DFT results

orthorhombic Cu₂TlInSe₄ (space group P222₁), superlattice, 2/2 stacking / PET-OMat-S (machine-learned potential) / V/N: 26 Å³ per atom
orthorhombic BaSrSn₂N₄ (space group P222₁), superlattice, 2/2 stacking / PET-OMat-S (machine-learned potential) / V/N: 18 Å³ per atom
tetragonal In₄P₂AsSb (space group I4̄) / r²SCAN / V/N: 29 Å³ per atom
orthorhombic CrZrTaC₃ (space group Imm2) / PBEsol / V/N: 11 Å³ per atom
rhombohedral Co₄Ag (space group R3̄m) / EAM (force field) / V/N: 13 Å³ per atom
LaYTa2O8 (space group Cm), 2 + 2 superlattice / r²SCAN / V/N: 13 Å³ per atom
orthorhombic PbSe₂ (space group Pnnm) / r²SCAN / V/N: 32 Å³ per atom
monoclinic Rb₂K₂AgAuP₂ (space group Pm), superlattice, 2/2 stacking / r²SCAN / V/N: 30 Å³ per atom
rhombohedral CdTi₂C (space group R3̄m) / r²SCAN / V/N: 15 Å³ per atom
hexagonal ordered Cr₃Sn₀.₅Ge₀.₅ (space group P6̄m2), superlattice, 1/1 stacking / PET-OMat-S (machine-learned potential) / V/N: 13 Å³ per atom
tetragonal SrCu₂O₂ (space group I4₁/amd) / rigid-ion Morse (force field) (remark: doubtful: it relaxed to a cell whose proportions differ from the given one's by over 8%) / V/N: 14 Å³ per atom
Hf2ZrTiN2 (space group P2/m), 2 + 2 superlattice / PBEsol / V/N: 15 Å³ per atom
orthorhombic CoZnGe (space group Amm2) / PBEsol / V/N: 14 Å³ per atom
HfNiGe (space group P-6m2) / LDA / V/N: 15 Å³ per atom
tetragonal ReAlSi (space group P4/nmm) / r²SCAN / V/N: 14 Å³ per atom
IrPtSi2 (space group P21/c), 2 + 2 superlattice / r²SCAN / V/N: 15 Å³ per atom